First-principles data

formula & space group & method & remark & formation energy [eV atom⁻¹] \\
\hline
Ag4SbSe4 & C2/m & r²SCAN & doubtful: it includes the strain energy of another functional's geometry & -0.10 \\
ZnCd$_{3}$Si$_{4}$As$_{8}$ & C2 & PET-OMat-S (machine-learned potential) & - & -0.12 \\
Ni$_{2}$Sn$_{3}$ & R$\bar{3}$c & HSE06 & doubtful: it includes the strain energy of another functional's geometry & -0.18 \\
La2FeSnO6 & R-3 & PBEsol & not the ground state & -2.44 \\
Cs$_{2}$CaZn$_{2}$Se$_{3}$S & Cm & PET-OMAD-S+D3(BJ) (machine-learned potential) & - & -1.27 \\
Y6SiS5 & C2/m & LDA & doubtful: it includes the strain energy of another functional's geometry & -2.06 \\
Mg3V2O8 & Cmce & BEEF-vdW & doubtful: it includes the strain energy of another functional's geometry & -2.68 \\
Mo$_{2}$RuNi & I4/mmm & HSE06 & doubtful: it includes the strain energy of another functional's geometry & 0.05 \\
BaAg4Sb2 & P42/mnm & PBEsol & - & -0.33 \\
InGa2Al2N5 & I4mm & r²SCAN+SOC & doubtful: it includes the strain energy of another functional's geometry & -0.51 \\
In$_{5}$AlAs$_{2}$P$_{2}$Sb$_{2}$ & Pm & SG4 & - & -0.09 \\
Sr$_{3}$NiAu & C2/m & PET-OMat-S (machine-learned potential) & - & -0.33 \\
K$_{2}$LaO$_{6}$At & Fm$\bar{3}$m & PBEsol & - & -1.73 \\
MgAuCu2 & I4/mmm & PBEsol & - & -0.22 \\
KScRu$_{2}$O$_{6}$ & Imm2 & r²SCAN & - & -1.81 \\
Zr2TaC2N & P3m1 & r²SCAN+SOC & - & -1.20 \\